Calculated properties

| Crystal | System | Method | a-axis lattice constant [Å] | Unit-cell parameter b [Å] | ⟨dNN⟩ [Å] | Distance between the outermost atomic planes [Å] | Minimum distance from Cr to its nearest neighbors [Å] | Largest Cr–ligand distance in the first coordination shell [Å] |
|---|---|---|---|---|---|---|---|---|
| Cl4 Cr3 In1 O4 | 2D sheet | PBEsol | 6.549 | 7.745 | 2.108 | 5.193 | 1.949 | 2.045 |